Computed values

Cu substituting for Si in hexagonal diamond Si (space group P63/mmc) (1 in 72) was studied in r²SCAN (remark: doubtful), where its substitution energy equals 1.89 eV.
Within DFT-LDA, V2In (space group I4/mmm, tetragonal) is found to have a density of states within about 0.4 eV of the Fermi level of 0.909 states/eV per atom.
In4AlP3As2 (space group I-4m2, tetragonal) was studied in SG4, where its volume equals 25.3 Å³/atom.
Within r²SCAN, a hydrogen-for-oxygen substitution (next to 4 La) in La2Sn2O7 pyrochlore (1 out of 28) is found to have a substitution energy of 6.47 eV.